Simulation summary

bare RuAl (110) substrate, surface Ru atom (bonded to 6 Al and 4 Ru, and to Si of the adsorbate; 0.1 Å above the adsorbate-free surface's top heavy atom) beside reacted SiH2 (split into SiH (on Ru) and H (on Ru)), 1.00 nm⁻² coverage
functional: RPBE ΔSCF on r2SCAN+rVV10 geometries
remark: its lab check passed, but had no case like this; its calibration, in a metal, may not carry over; other products may be lower
core-level Ru 3d5/2 binding energy (from the Fermi level, calibrated to one measured line): 278.91 eV

Ca-doped polar orthorhombic ZrO2 (Pca2₁) with Ca on 3.12% of cation sites and charge-compensating vacancies on 1.56% of O sites, (001) film, 0% biaxial strain, Zr31CaO63 SQS cell, single domain, axis 1 = long axis, axis 3 ∥ P (fluorite reference)
functional: r2SCAN+rVV10
remark: not checked against measurements
elastic constant C11: 362 GPa
elastic constant C22: 373 GPa
elastic constant C33: 369 GPa
elastic constant C23: 124 GPa
elastic constant C13: 113 GPa
elastic constant C12: 145 GPa